First-principles data

| Formula | Space group | Method | V/N [Å³ per atom] |
|---|---|---|---|
| CoNi₂Pt₂Pd | I-4m2, tetragonal | EAM (force field) | 13 |
| MgPbS2 | C2/m | PET-OMat-S (machine-learned potential) | 22 |
| TiVO₄ | P2₁2₁2₁, orthorhombic | MACE-MPA-0 (machine-learned potential) | 11 |
| La₂Y₂BiSb | Imma, orthorhombic | r2SCAN+D3(BJ)+SOC | 31 |